diamond NV⁻ colour centre with strain components of (−1.5, +1.5, 0)% at a ¹³C concentration of 0.685%
functional: VASP (PBE) and PyCCE
A$_{iso}$(¹³C, C1): 104 MHz
expected number of nuclear memories per defect: 0.204
free-induction decay time T$_{2}$*: 3.41 µs
transverse relaxation time T$_{2}$: 1.43 ms